First-principles data

crystal  space group  system  method  remark  result  experiment
rhombohedral Ti2Mo2C3  R-3m, No. 166  -  r²SCAN  -  formation energy per atom -0.63 eV/atom  -
orthorhombic TcCd11As24  C222, No. 21  -  r²SCANh  -  volume per atom 25.0 Å^3/atom  -
triclinic Zr7Ta8ZnC16  P-1, No. 2  -  r²SCAN  -  magnetic moment per atom 0.00 μB per atom  -
Ca3N2  R-3c  interstitial H  the study of a defect in DD-RSH-CAM (on r²SCAN+rVV10's structures)  -  acceptor charge transition level (CTL) of the defect above EV in DD-RSH-CAM 2.02 eV; DD-RSH-CAM depth of the defect's deepest level from the nearer band edge 0.03 eV; Hi donor transition level below the CBM, calculated with DD-RSH-CAM 0.03 eV  -
tetragonal Nb4GaB(1 0 0)  P4/mcc, No. 124  -  r²SCAN  -  specific surface energy 2.46 J/m²  -
monoclinic LaC2IO6  C2/c, No. 15  -  r²SCAN+rVV10  -  volume per atom 14.9 Å^3/atom  -
monoclinic SnIrSe  P21/c, No. 14  -  r²SCAN+rVV10  -  incompressibility 137 GPa  -
Ca4Ti3O10  Pbca  -  r²SCAN  -  incompressibility 165 GPa  -
orthorhombic Sr7In3N2  Cmmm, No. 65  -  r²SCAN+rVV10  -  formation energy per atom -0.66 eV/atom  -
tetragonal Ag3Hg2Ga3Te8  P-4, No. 81  -  HSE06  -  calculated min. direct gap 0.81 eV; bandgap calculated with spin–orbit coupling (SOC) 0.56 eV  -
tetragonal TiNbCu  P4/nmm, No. 129  -  r²SCAN  -  incompressibility 148 GPa  -
LuGaO3  P63cm  -  r²SCAN+rVV10  -  D_calc 8.31 g/cm³; energy above the convex hull of competing phases 13 meV atom⁻¹; cohesive energy Ec 6.29 eV/atom  LuGaO3 (phase not stated): density = 8.8 g/cm³
cubic CaGdMg2  Fm-3m, No. 225  -  r²SCAN+rVV10  -  largest atomic magnetic moment 7.56 μB; saturation magnetisation μ_0M_s 0.00 T; magnitude of the spin polarization at the Fermi level 0.00 %; energy change from FM to the most stable non-FM ordering -116 meV per magnetic atom  -
trigonal Pb5Bi2Te8  P-3m1, No. 164  -  r²SCAN+rVV10  -  magnetic moment per atom 0.00 μB per atom  -
trigonal La2PI2  P-3m1, No. 164  -  r²SCAN+rVV10  -  incompressibility 28 GPa  -
silver subfluoride (Ag2F)  P-3m1, No. 164  (01-11) facet  r²SCAN+rVV10  -  electron work function 4.66 eV  -
monoclinic Ag2HgSnTe2S2(1 0 0)  C2, No. 5  -  r²SCAN+rVV10  may be polar  specific surface energy 0.73 J/m²  -
CrB-type NbB  Cmcm  (131) surface  r²SCAN  -  electron work function 3.50 eV  NbB (Cmcm): work function = 3.58 eV (extrapolated to 0 K from linear high-temperature dependence)
LHO pyrochlore  -  Va_O[0] center, O-rich  r²SCAN  -  formation enthalpy 6.88 eV  -
cubic Ca24Hf3RuO32  Pm-3m, No. 221  -  PBE0  -  formation energy per atom -3.05 eV/atom  -
cubic Tb2PdAg(2 1 1)  Fm-3m, No. 225  -  r²SCAN  -  specific surface energy 1.12 J/m²  -
Y2GaGe2  Immm  -  r²SCAN  -  magnetic moment per atom 0.00 μB per atom  -
MgZnTeS  R3m  -  the study of doping limits (r²SCAN+rVV10, against HSE06's band edges)  -  n-type dopability limit below the conduction-band minimum (CBM) 0.31 eV; lowest Fermi level attainable by p-type doping, referenced to the VBM -0.60 eV  -
tetragonal Cu2BeGeTe4  I-42m, No. 121  -  HSE06  -  calculated min. direct gap 0.35 eV  -
monoclinic SrBe(AsO4)F(0 1 0)  Cc, No. 9  atoms: as cut  r²SCAN+rVV10  -  VBM depth below vacuum (semi-local functional) 7.28 eV; electron affinity χ from a semilocal functional 2.05 eV  -
tetragonal platinous oxide(2 1 1)  -  -  PBEsol  -  electron work function 5.78 eV  -
tetragonal MgZnSnO4  P4322, No. 95  -  r²SCAN  -  G 75 GPa; elastic modulus 194 GPa  -
monoclinic AgInSeS(0 1 0)  Cc, No. 9  -  r²SCAN+rVV10  -  specific surface energy 0.50 J/m²  -
monoclinic GaHf6N3  P21/m, No. 11  -  r²SCAN  -  G 98 GPa; elastic modulus 247 GPa  -
RuNb15N16  Fmm2  -  r²SCAN  -  G 192 GPa; elastic modulus 481 GPa  -
orthorhombic silicon diarsenide  Pbam, No. 55  -  vdW-DF-cx  -  interlayer sliding barrier 3.42 meV Å⁻²; sliding barrier ΔE_slide (larger value if there are two inequivalent gaps) 3.42 meV Å⁻²  -
cubic Pd8C  Fm-3m, No. 225  -  r²SCAN  -  D_calc 11.20 g/cm³; cohesive energy Ec 4.42 eV/atom; DOS at the Fermi level 0.616 per eV per atom  -